Calculated properties

Formula  Case  Functional  Remark  net Bader charge of the adsorbate [e]  Work function change upon adsorption, ΔΦ [eV]  Wavenumber of the stiffest harmonic adsorbate mode [cm-1]
SiH2I2/PtSi(011) (b < a < c setting, Si-terminated) with 5.1 F/nm² preadsorbed  1.58 nm² cell  rev-vdW-DF2  it may split as it lands  0.15  -0.31  2202
NH2 on Me-amd-precovered Ir(111) (2.5 Me-amd/nm²)  1.61 nm² cell, Me-amd: N,N'-dimethylacetamidinate  rev-vdW-DF2  -  -0.27  -0.15  3406